DFT results

Compound  Symmetry  Case  Theory  Result
Pt5Te8 (platinum telluride)  P-3m1  (0001)-oriented surface, slab: large  learned potential, on a structure that it relaxed and DFT didn't  E_ads of OH (MLIP energy and geometry, no DFT relaxation) 0.51 eV; E_ads of OOH (MLIP energy and geometry, no DFT relaxation) 3.91 eV; E_ads of NH3 (MLIP energy and geometry, no DFT relaxation) -1.15 eV
Ag3As2O7  Pnma  (011)-oriented surface, slab: large  learned potential, on a structure that it relaxed and DFT didn't  E_ads of OH (MLIP energy and geometry, no DFT relaxation) 1.81 eV; E_ads of OOH (MLIP energy and geometry, no DFT relaxation) 4.62 eV; adsorption energy of OH relative to that of OOH from a machine-learned interatomic potential (geometry optimized with the potential, not with DFT) -2.80 eV